DFT results

We ran HSEsol on GaLi4NaS4 (space group I-4, no. 82) and found that its volume per atom is 18.3 Å3/atom. We ran DFT (r2SCAN) on LaMnTeO6 (space group C2/c) and found that its density is 5.67 g/cc, its energy above the lowest-energy combination of other phases is 2 meV atom⁻¹ and its cohesive energy (E_coh) is 5.16 eV atom⁻¹. When Si2H6Se (space group P42nm, no. 102) is calculated with r2SCAN+D4, the formation energy per atom is -0.08 eV atom⁻¹. When RuUGe (space group Pnma, no. 62) is calculated with DFT (r2SCAN), the max. atomic moment is 1.65 μ_B, the volume magnetization μ0M is 0.00 T, the modulus of the electron spin polarization P(EF) is 0.0 % and the energy of the lowest non-ferromagnetic order relative to the ferromagnetic state is -7 meV per magnetic atom. When PtMn3N (space group P4/nmm, no. 129) is calculated with r2SCAN+rVV10, the density is 9.80 g/cc, the energy above the lowest-energy combination of other phases is 112 meV atom⁻¹, the cohesive energy (E_coh) is 4.83 eV atom⁻¹ and the electronic density of states at the Fermi level N(EF) is 0.33 per eV per atom. We ran RPBE against the same mixture on Pt2Co5V (space group Amm2, no. 38) (compare: mixture) and found that its E_RPBE(compound) − E_RPBE(competing-phase mixture) is 14 meV atom⁻¹. When Zr2TeBr6 (space group C2/m) is calculated with r2SCAN+rVV10, the formation energy per atom is -1.47 eV atom⁻¹. We ran DFT (r2SCAN) on Ni16W6Si7 (space group Fm-3m, no. 225) and found that its density is 11.09 g/cc, its energy above the lowest-energy combination of other phases is 31 meV atom⁻¹, its cohesive energy (E_coh) is 5.71 eV atom⁻¹ and its electronic density of states at the Fermi level N(EF) is 0.65 per eV per atom. When Li4Cu2Se3 (space group Immm) is calculated with r2SCANh, the calculated VBM–CBM gap is 2.12 eV. We ran r2SCAN+D3 on KSb4F13 (space group I4/m, no. 87) and found that its formation energy per atom is -2.54 eV atom⁻¹. When FePdTeO6 (space group P312) is calculated with r2SCAN+U, the volume per atom is 11.3 Å3/atom. When CoSr2SbO6 (space group P-1, no. 2) (double counting: following, kelvin: 600) is calculated with PBEsol+DMFT at 600 K, the relative spectral weight of the magnetic ions at the poorer edge of that gap is 76 %. When Ni2Co3Y (space group P6/mmm, no. 191) is calculated with DFT (r2SCAN), the incompressibility is 137 GPa. When LiCuF4 (space group P21212) is calculated with DFT (r2SCAN), the formation energy per atom is -2.19 eV atom⁻¹. We ran the RPA on formation and cohesion (on PBEsol's orbitals) on AlIr4RhSc2B2 (space group P4/mbm, no. 127) and found that its formation energy in the random phase approximation is -0.97 eV atom⁻¹. We ran r2SCAN+U on VPbKO4 (space group Cmcm, no. 63) (nonmagnetic calculation) and found that its volume per atom is 16.8 Å3/atom. We ran evGW0 from r2SCAN on YLi3O3 (space group Pm-3m, no. 221) and found that its evGW0 direct band gap is 4.57 eV. When BaTl2Cl4 (space group I4/mmm, no. 139) is calculated with DFT (PBEsol), the formation energy per atom is -1.66 eV atom⁻¹. We ran DFT (r2SCAN) on IrLaSbH2 (space group P63/mmc, no. 194) and found that its formation energy per atom is -0.83 eV atom⁻¹. When NbGd2B6 (space group P6/mmm, no. 191) is calculated with DFT (PBE), the max. atomic moment is 6.91 μ_B, the volume magnetization μ0M is 0.00 T, the modulus of the electron spin polarization P(EF) is 0.0 % and the energy of the lowest non-ferromagnetic order relative to the ferromagnetic state is -7 meV per magnetic atom. When Gd2CSe (space group R-3m, no. 166) is calculated with DFT (PBE), the density is 8.02 g/cc, the energy above the lowest-energy combination of other phases is -44 meV atom⁻¹, the cohesive energy (E_coh) is 5.58 eV atom⁻¹ and the electronic density of states at the Fermi level N(EF) is 0.05 per eV per atom. When CuPbO2 (space group Imma, no. 74) is calculated with a study of an altermagnet's splitting in HSE06 (with r2SCAN's k-mesh correction) (remark: from a coarse k-mesh), the mean AM spin splitting at the HSE06 level is 0.045 eV. When half-Heusler BiNiY is calculated with DFT (PBE), the density is 8.65 g/cc, the energy above the lowest-energy combination of other phases is -64 meV atom⁻¹ and the cohesive energy (E_coh) is 4.52 eV atom⁻¹. We ran DFT (r2SCAN) on HgMgF4 (space group Cmmm, no. 65) and found that its magnetic moment per atom is 0.00 μB/atom.